| Crystal | System | Functional | Remark | Desorption energy of the etch product [eV] |
|---|---|---|---|---|
| bare wurtzite ZnO(10-10) | reaction ZnCl2(PMe3)2* + 2 H* (on O) → Zn vacancy holding 2 H + ZnCl2(PMe3)2(g) at a top Zn atom (originally bonded to 3 O), 1.34 nm² cell | HSE06-D3(BJ)//r²SCAN+rVV10 | not checked against measurements; a state may be metastable | 3.79 |
| fluorinated monoclinic HfO2(-111), with 18.3 F per nm² | reaction Hf(Me2amd)* + 3 F* → Hf vacancy + HfF3(Me2amd)(g) (Me2amd = N,N'-dimethylacetamidinate) at a top Hf atom (originally bonded to already come out onto the surface, 6.3 Å from its site, and has 6 F), in a rebuilt form of the surface, 1.31 nm² cell | r²SCAN+rVV10 | not checked against measurements; the surface has many rebuilt forms, and lower ones may exist; the surface is metastable, as it has a lower form | 3.08 |
| ZrF4 (β polymorph), (100) surface | reaction Zr(C2H5)4* → Zr vacancy + Zr(C2H5)4(g) at a top Zr atom (originally bonded to 6 F), 1.54 nm² surface cell | rev-vdW-DF2//r²SCAN+rVV10 | not checked against measurements | 0.64 |
| clean monoclinic HfO2(-111) surface | reaction Hf(OCH3)4* + 4 H* (on O) → Hf vacancy holding 4 H + Hf(OCH3)4(g) at a top Hf atom (originally bonded to 6 O), 1.31 nm² surface cell | ωB97M-V//r²SCAN+rVV10 | not checked against measurements; a state may be metastable | 5.13 |
| HfF4 in the amorphous phase | reaction Hf(CH3)* + 3 F* → Hf vacancy + HfF3(CH3)(g) at a top Hf atom (originally bonded to 6 F), 1.39 nm² surface cell | rev-vdW-DF2//r²SCAN+rVV10 | not checked against measurements; one site of one small amorphous model | 2.13 |
| fluorinated (110)-oriented rutile SnO2 with a surface fluorine concentration of 9.3 atoms nm⁻² | reaction Sn(CH3)4* → Sn vacancy + Sn(CH3)4(g) at a top Sn atom (originally bonded to 5 O and 1 F), 1.29 nm² surface cell | ωB97M-V//r²SCAN+rVV10 | not checked against measurements; a state may be metastable; sensitive to the slab's thickness; the last uptake includes an O atom's return to its site | 0.83 |
| ZrF4 (β polymorph), (-111) surface | reaction Zr(C2H5)* + 3 F* → Zr vacancy + ZrF3(C2H5)(g) at a top Zr atom (originally bonded to 6 F), 1.80 nm² surface cell | ωB97M-V//r²SCAN+rVV10 | not checked against measurements | 2.80 |
| SnF4 (001) | reaction Sn(OCH3)* + 3 F* → Sn vacancy + SnF3(OCH3)(g) at a top Sn atom (originally bonded to 6 F), 1.65 nm² surface cell | rev-vdW-DF2//r²SCAN+rVV10 | not checked against measurements | 3.45 |
| surface-fluorinated β-Ga2O3(010), 11.6 F nm⁻² | reaction Ga(Me2amd)* + 2 F* → Ga vacancy + GaF2(Me2amd)(g) (Me2amd = N,N'-dimethylacetamidinate) at a top Ga atom (originally bonded to 3 F and 2 O), 1.37 nm² surface cell | rev-vdW-DF2//r²SCAN+rVV10 | not checked against measurements; the surface is metastable, as it has a lower form | 4.57 |
| LaF3(0001) | reaction LaH2* + F* → La vacancy + LaH2F(g) at a top La atom (originally bonded to 9 F), 1.33 nm² cell | rev-vdW-DF2//r²SCAN+rVV10 | not checked against measurements | 5.82 |
| CoCl2 (10-14) | reaction Co(THF)2* + 2 Cl* → Co vacancy + CoCl2(THF)2(g) at a top Co atom (originally bonded to 5 Cl), 1.49 nm² surface cell | HSE06-D3(BJ)//r²SCAN+rVV10 | not checked against measurements | 2.26 |
| unpassivated CuO(111) surface | reaction Cu(hfac)2* + 2 H* (on O) → Cu vacancy holding 2 H + Cu(hfac)2(g) at a top Cu atom (originally bonded to 3 O), 1.39 nm² surface cell | HSE06-D3(BJ)//r²SCAN+rVV10 | not checked against measurements; a state may be metastable; another spin state is close in energy; crowded by its periodic images; r2SCAN+rVV10 distorts this crystal's cell | 2.19 |
| ZnF2 (110) | reaction ZnH2* → Zn vacancy + ZnH2(g) at a top Zn atom (originally bonded to 5 F), 1.65 nm² surface cell | ωB97M-V//r²SCAN+rVV10 | not checked against measurements; a state may be metastable | 1.97 |
| Y2O3 (bixbyite), (111) surface, no adsorbates | reaction YCl3(PMe3)* + 3 H* (on O) → Y vacancy holding 3 H + YCl3(PMe3)(g) at a top Y atom (originally bonded to 5 O), 1.94 nm² surface cell | RPBE//r²SCAN+rVV10 | not checked against measurements; a state may be metastable | 3.68 |
| CuCl2 (001) | reaction Cu(acac)2* → Cu vacancy + Cu(acac)2(g) at a top Cu atom (originally bonded to 4 Cl), 1.67 nm² surface cell | rev-vdW-DF2//r²SCAN+rVV10 | not checked against measurements; a lower magnetic state may exist; a state is an ion pair, not a neutral adsorbed molecule; a state may be metastable; an electron also moves, which the equation doesn't show; its electronic state is in doubt | 1.78 |
| fluorinated α-Al2O3(0001), with 15.3 F per nm² | reaction Al(CH3CN)2* + 3 F* → Al vacancy + AlF3(CH3CN)2(g) at a top Al atom (originally bonded to 3 O and 3 F), 1.37 nm² cell | RPBE//r²SCAN+rVV10 | not checked against measurements; a state may be metastable | 0.37 |